compound	system	functional	volume per atom [A^3/atom]
2H delafossite YCuO₂	biaxial ε_∥ = -1.6%, (101̄0) plane	r²SCAN	15.1